Calculated properties

formula; symmetry; case; theory; remark; result
Mg2CuAgAl2; C2/m; -; SevenNet-0 (machine-learned potential); -; average volume per atom 17 A^3/atom
triclinic Cu2ZnSnS3Se; P1; -; WC; doubtful: it includes the strain energy of another functional's geometry; formation energy from the elements -0.5 eV per atom
tetragonal Ga4As3Sb; P-4m2; -; PET-OMAD-S (machine-learned potential); -; "directionally averaged lattice thermal conductivity κL at room temperature 18.55 W/mK; lattice thermal conductivity perpendicular to the c axis at room temperature 19.93 W/mK; κL,c(300 K) 15.80 W/mK; lattice thermal conductivity (κxx + κyy + κzz)/3 at room temperature with one isotope per element 18.84 W/mK"
Ba3O2S; P-3m1; -; HSE06; -; theoretical energy gap 3.0 eV
orthorhombic YZrAg2; Amm2; -; GGA-PBEsol; -; formation energy from the elements -0.1 eV per atom
tetragonal VRh2Sn; I4/mmm; -; rSCAN; -; "density of states N(E) averaged over approximately EF ± 0.4 eV 0.686 states/eV per atom; spin polarisation of the electronic states near the Fermi level 57.14 %; maximum site-projected spin moment 1.703 μB"
hexagonal AuAg; P-6m2; -; r²SCAN; -; lowest optical-branch frequency at the BZ center (negative for an imaginary mode) 109.5 cm-1
rhombohedral Nb2CoIr3; R-3m; -; SevenNet-0 (machine-learned potential); -; "C44 52.94 GPa; ν (Hill average) 0.398; longitudinal acoustic velocity (polycrystalline average) 4.747 km s⁻¹; vt (polycrystal) 1.952 km s⁻¹; Debye temperature from elastic wave velocities 266.1 K"
monoclinic RbCs3KF5; Cm; -; HSE06; -; electron effective mass 0.45 m0
MgScCuSn; F-43m; on the lattice of MgScPdSn; GGA-PBEsol; doubtful; "density of states N(E) averaged over approximately EF ± 0.2 eV 0.380 states/eV per atom; average Fermi velocity 4.557 10⁵ m/s"
orthorhombic Nb3V; Cmcm; -; GGA-PBEsol; -; average volume per atom 16 A^3/atom
Mg3Ga3Si2TaO14; P321; -; GGA-PBEsol; doubtful; reciprocal of the direction-averaged inverse hole effective mass 5.789 m0
RbBa2TaO5; Immm; +1.6% biaxial strain in the (010) plane; r²SCAN; -; "lowest optical-branch frequency at the BZ center (negative for an imaginary mode) -72.32 cm-1; mean high-frequency relative permittivity 3.837; long-wavelength refractive index n∞ averaged over polarisation directions 1.959"
rhombohedral LiIrSe2; R-3m; -1.5% equibiaxial strain in (11-20); revPBE0; -; theoretical smallest direct gap 2.513 eV
hexagonal NaLiS2; P-6m2; -; r²SCAN; -; electron effective mass 0.31 m0
trigonal Ti3SSe5; P3m1; at 2 GPa; rVV10; -; theoretical energy gap 0.0 eV
orthorhombic CsNaAu2F8; Imm2; -; r²SCAN; doubtful: it relaxed to a cell whose proportions differ from the given one's by over 8%; formation energy from the elements -1.9 eV per atom
HfNbRu2N4; P3m1; -; GGA-PBEsol; -; lowest optical-branch frequency at the BZ center (negative for an imaginary mode) 31.73 cm-1
hexagonal Zn2NiSi; P63/mmc; -; HSE06; -; density of states N(E) averaged over approximately EF ± 0.2 eV 0.220 states/eV per atom
tetragonal CaAg2In; P4/mmm; -; PET-OMAD-S (machine-learned potential); -; lowest optical-branch frequency at the BZ center (negative for an imaginary mode) 48.39 cm-1
rhombohedral NaAgF2; R-3m; -; GGA-PBEsol; -; "lowest optical-branch frequency at the BZ center (negative for an imaginary mode) 91.35 cm-1; mean high-frequency relative permittivity 3.259; long-wavelength refractive index n∞ averaged over polarisation directions 1.805; birefringence Δn (ne − no) -0.235"
tetragonal SrYAl4; I-4m2; -; r²SCAN; -; formation energy from the elements -0.3 eV per atom
tetragonal Ca4BiTe2Br; I4/mmm; at 2 GPa; SOGGA11; -; lowest optical-branch frequency at the BZ center (negative for an imaginary mode) 45.03 cm-1
PbCd2Te3; Pmn21; -; HSE06; -; "lattice constant a 4.601 Å; unit-cell edge length b 15.81 Å; unit cell dimension c 6.398 Å; ρ 5.813 g/cc; average nearest-neighbour interatomic distance 2.868 Å"
rhombohedral AuScS2; R-3m; -; GGA-PBEsol; -; average volume per atom 22 A^3/atom
monoclinic Ta3TiCN3; Pm; -; GGA-PBEsol; -; mean Ti-site bond distance (CN = 6) 2.204 Å
tetragonal La2Cr2O3Se2; I4/mmm; with the lattice vectors of La2Cr2O3S2; PBEsol+U; -; magnetic moment 0.9 μB/atom
tetragonal Ba2ScNaO4; P4/mmm; -; LDA; -; average volume per atom 18 A^3/atom
monoclinic Hf2ZrTe5Se; Cm; -; r2SCAN+D3(BJ); -; density of states N(E) averaged over approximately EF ± 0.4 eV 0.206 states/eV per atom
rhombohedral NiCuAl2; R3m; -; GGA-PBEsol; -; average volume per atom 13 A^3/atom
MoVTe4; P-6m2; -3% uniaxial strain along [1-100]; r2SCAN+rVV10; -; magnetic moment 0.2 μB/atom
monoclinic SnPbS2; Pm; -; mBEEF; -; theoretical smallest direct gap 1.349 eV